{"formula": "tetragonal P42/nmc ZrO2 with Sr substituting 6.25% of the cation sites and charge-compensating vacancies on 3.12% of the O sites", "case": "polar-phase (001) in-plane lattice, ε∥ = 0%, this phase in its lowest-energy epitaxial orientation, single quasirandom Zr30Sr2O62 supercell", "xc": "r²SCAN+rVV10", "remark": "the tetragonal cell is distorted, and is tetragonal only on average", "mean Born effective charge of Sr [e]": 2.56, "mean Born effective charge of Zr [e]": 5.36, "mean Born effective charge of O [e]": -2.67}
{"formula": "HfO2 (polar orthorhombic Pca2₁) doped with Sr on 3.12% of the cation sublattice and charge-balanced by vacancies on 1.56% of O sites", "case": "(111) film, biaxial strain ε = +3%, one quasi-random cation arrangement in a Hf31SrO63 cell", "xc": "r²SCAN+rVV10", "mean Born effective charge of Sr [e]": 2.62, "mean Born effective charge of Hf [e]": 5.17, "mean Born effective charge of O [e]": -2.58}
{"formula": "polar orthorhombic (Pca21) Hf0.25Zr0.75O2 with Sr on 3.12% of the cation sites and compensating vacancies on 1.56% of the O sites", "case": "stress-free, one quasi-random Zr24Hf7SrO63 cell", "xc": "r²SCAN+rVV10", "mean Born effective charge of Sr [e]": 2.65, "mean Born effective charge of Zr [e]": 5.32, "mean Born effective charge of Hf [e]": 5.28, "mean Born effective charge of O [e]": -2.65}
{"formula": "Hf0.5Zr0.5O2 (polar orthorhombic Pca2₁) doped with Sr on 6.25% of the cation sublattice and charge-balanced by vacancies on 3.12% of O sites", "case": "(001) film, biaxial strain ε = -2%, one quasi-random cation arrangement in a Hf15Zr15Sr2O62 cell", "xc": "r²SCAN+rVV10", "mean Born effective charge of Sr [e]": 2.66, "mean Born effective charge of Hf [e]": 5.19, "mean Born effective charge of Zr [e]": 5.27, "mean Born effective charge of O [e]": -2.62}
{"formula": "tetragonal P42/nmc Hf0.75Zr0.25O2 with Sr substituting 6.25% of the cation sites and charge-compensating vacancies on 3.12% of the O sites", "case": "fully relaxed, single Hf23Zr7Sr2O62 SQS", "xc": "r²SCAN+rVV10", "remark": "the tetragonal cell is distorted, and is tetragonal only on average", "mean Born effective charge of Sr [e]": 2.60, "mean Born effective charge of Hf [e]": 5.20, "mean Born effective charge of Zr [e]": 5.28, "mean Born effective charge of O [e]": -2.61}
{"formula": "polar orthorhombic (Pca21) ZrO2 with Sr on 3.12% of the cation sites and compensating vacancies on 1.56% of the O sites", "case": "(111) film at -1% biaxial strain, one quasi-random Zr31SrO63 cell", "xc": "r²SCAN+rVV10", "mean Born effective charge of Sr [e]": 2.66, "mean Born effective charge of Zr [e]": 5.35, "mean Born effective charge of O [e]": -2.67}
{"formula": "Hf0.5Zr0.5O2 (polar orthorhombic Pca2₁) doped with Sr on 3.12% of the cation sublattice and charge-balanced by vacancies on 1.56% of O sites", "case": "(001) film, biaxial strain ε = +2%, one quasi-random cation arrangement in a Zr16Hf15SrO63 cell", "xc": "r²SCAN+rVV10", "mean Born effective charge of Sr [e]": 2.62, "mean Born effective charge of Hf [e]": 5.22, "mean Born effective charge of Zr [e]": 5.29, "mean Born effective charge of O [e]": -2.63}
{"formula": "tetragonal P42/nmc HfO2 with Sr substituting 6.25% of the cation sites and charge-compensating vacancies on 3.12% of the O sites", "case": "polar-phase (111) in-plane lattice, ε∥ = +2%, this phase in its lowest-energy epitaxial orientation, single quasirandom Hf30Sr2O62 supercell", "xc": "r²SCAN+rVV10", "remark": "the tetragonal cell is distorted, and is tetragonal only on average", "mean Born effective charge of Sr [e]": 2.58, "mean Born effective charge of Hf [e]": 5.17, "mean Born effective charge of O [e]": -2.58}